Computed values

| compound | case | functional | mean r(V–O) [Å] | min. intermol. O-H dist. [Å] | min. intermol. C-H dist. [Å] | min. intermol. H-H dist. [Å] |
|---|---|---|---|---|---|---|
| solid V(C10H21O)3O (C10H21O has SMILES CC(C)(C)C(C)([O-])C(C)(C)C) | molecular crystal, C2/c, Z = 4 (primitive cell), ordered model of the disordered structure | rev-vdW-DF2 | 1.730 | 2.49 | 2.79 | 2.24 |